Computed values

compound; symmetry; system; functional; remark; result
(100)-oriented AuAg4In surface; C2/m; 8.7 Å film; r²SCAN; doubtful: the k-mesh, or the interpolation on it, may be too coarse; work function 4.2 eV
Co2Pt2Ni5; C2/m; (100) surface, 10.2 Å film; r²SCAN; -; "density of states within about 0.2 eV of the Fermi level 0.971 states/eV per atom; spin polarisation near the Fermi level -72.99 %; largest spin moment on one atom 2.198 μB"
Ca3NTe; R-3m; Br-on-Te substitution (Br_Te), 1 in 7; vdW-DF-C09; doubtful: it includes the strain energy of another functional's geometry; substitution energy 0.9 eV
FeCo4Ni; P3m1; (11-20) surface, 6.1 Å film; PET-OMat-S (machine-learned potential); -; surface energy 2.5 J/m2
Ti3NbGe8; C222; Hf-on-Nb substitution (Hf_Nb), 1 in 4; BEEF-vdW; doubtful: it includes the strain energy of another functional's geometry; substitution energy -0.2 eV
Ca4Mg2CoRh3; C2; -; r²SCAN; -; "density of states within about 0.4 eV of the Fermi level 0.555 states/eV per atom; spin polarisation near the Fermi level -7.89 %; largest spin moment on one atom 1.752 μB; energy of mixing from Ca2MgRh2 and Ca2MgCo2 in the Immm structure -8.723 meV/atom"
YPS; Pnma; -; mBJ; -; "computed widest gap near the Fermi level 0.818 eV; computed gap between filled and empty levels 0.818 eV"
Mg2Rh2Si; P4/mbm; -; HSE; -; density of states within about 0.2 eV of the Fermi level 0.344 states/eV per atom
RbNa2SbO4; I-42m; -; HSE; -; electron effective mass 0.45 m_e
NiRu3Co4Si3Ge; Pm; -; r²SCAN; -; "mean distance from Ru to its 13 nearest neighbours 2.631 Å; mean distance from Ni to its 13 nearest neighbours 2.601 Å"
V2Pt9Ag; P4/mmm; Ni-on-Pt substitution (Ni_Pt) (site 1 of 4), 1 in 18; r2SCAN+rVV10; doubtful; net spin moment of the cell 5.419 μB
CaAl3Ge; P1; neutral Al vacancy defect (v_Al) (site 2 of 3), 25-atom cell, from the pure elements; r²SCAN; doubtful: it includes the strain energy of another functional's geometry; formation energy 0.4 eV